First-principles data

The (001) surface of Nd2Zn5Sn (Cmcm) (ending in half a plane of NdZnSn over Zn) was studied in r²SCAN, where its outer atoms move out from slab middle (Zn) equals -1.39 Å, its outer atoms move out from slab middle (Nd) equals -0.16 Å and its outer atoms move out from slab middle (Sn) equals -0.09 Å.
A La dopant on a Sr site in SrAg₂SiS₄ (I222) (in the growth that favours it most) was studied in r2SCAN with HSE06 band edges (remark: further charges may be stable), where its formation energy with Fermi level at valence band top (charge +1) equals 0.47 eV.
An O-site vacancy adjacent to a N dopant on an O site in β-Ga₂O₃ was studied in HSE06, where its transition level above valence band (+3/+2) equals 1.03 eV, its transition level below conduction band (+3/+2) equals 3.16 eV, its transition level above valence band (+2/+1) equals 1.42 eV, its transition level below conduction band (+2/+1) equals 2.76 eV, its transition level above valence band (+1/-1) equals 3.20 eV and its transition level below conduction band (+1/-1) equals 0.98 eV.
The (001) surface of La2MnVO6 (P21/c) (ending in 2 O over MnV, from the bulk band edges) was studied in r2SCAN+U, where its ionization potential equals 4.49 eV.
Within r2SCAN with HSE06 band edges, Fe on Ga's site in GaAl3N4 (Cm) (in the growth that favours it most) is found to have a formation energy with Fermi level at valence band top (charge +3) of 0.28 eV, a formation energy with Fermi level at valence band top (charge +2) of 0.16 eV, a formation energy with Fermi level at valence band top (charge +1) of 0.47 eV, a formation energy with Fermi level at valence band top (charge 0) of 1.39 eV, a formation energy with Fermi level at valence band top (charge -1) of 5.03 eV and a formation energy with Fermi level at valence band top (charge -2) of 10.49 eV.
Within HSE06, F at an interstitial site adjacent to a Ga dopant on an In site in bixbyite In₂O₃ (remark: Ga_In–F_i(+1) can rearrange into a lower defect; Ga_In–F_i(+1) is lower with its parts further apart; Ga_In–F_i can rearrange into a lower defect) is found to have a net spin moment (charge +1) of 2 μB.
An O antisite on the N site in Zn₂AlO₂N (Cmc2₁) was studied in r2SCAN with HSE06 band edges, where its transition level above valence band (+1/0) equals 3.26 eV and its transition level below conduction band (+1/0) equals 0.05 eV.
A Sn-site vacancy in foordite (SnNb₂O₆) (in the growth that favours it most) was studied in r2SCAN with HSE06 band edges, where its formation energy with Fermi level in mid gap equals 1.30 eV.
Within r2SCAN+rVV10, the (0001) surface of Bi₈Se₃ (R3̄m) (Se-terminated, with Bi beneath and, on the other side, Bi-terminated, with Bi, Bi, Bi and Bi beneath) is found to have a mean surface energy of 0.25 J/m² and a mean tensile surface stress averaged over directions of 0.7 N/m.
The (0001) surface of Ba₂La₂NiTe₂O₁₂ (R3̄) (Ba-terminated, with 3 O beneath) was studied in r2SCAN+U, where its surface energy equals 0.51 J/m².
Within r²SCAN, the (101̄2) surface of YPt₂In (P6₃/mmc) (Pt-terminated, with YPt beneath) is found to have a surface energy of 1.27 J/m².
Within r²SCAN, H at an interstitial site in hexagonal La₂O₃ (P3̄m1) is found to have a transition level above valence band (+1/-1) of 2.55 eV.
Al on Hf's site next to La on Zr's site in HfZrO4 (Pc) (an ordered alloy) was studied in r²SCAN (remark: the host may rearrange around Al_Hf–La_Zr(+1); a lower state of Al_Hf–La_Zr(+1) may be missing; Al_Hf–La_Zr can rearrange into a lower defect; the host may rearrange around La_Zr(+1)), where its binding energy (positive if they attract) (Al_Hf(0) + La_Zr(+1) → Al_Hf–La_Zr(+1)) equals 1.38 eV.
The (001) surface of orthorhombic NdFeO₃ (terminated by 2 O, with O beneath, from the bulk band edges) was studied in HSE06 (remark: 4f levels left out), where its electron affinity equals 2.82 eV.
Within r²SCAN, the (112̄) surface of Co₃Ni₇ (C2/m) (Co₃Ni₇-terminated, with Co₃Ni₇ beneath) is found to have a tensile surface stress averaged over directions of 2.2 N/m.
Within r2SCAN with HSE06 band edges, a Li dopant on a Mg site in HT-clinoenstatite MgSiO₃ (site 4e at 0 0.74 0.25) (remark: further charges may be stable) is found to have a transition level above valence band (0/-1) of 1.98 eV and a transition level below conduction band (0/-1) of 4.60 eV.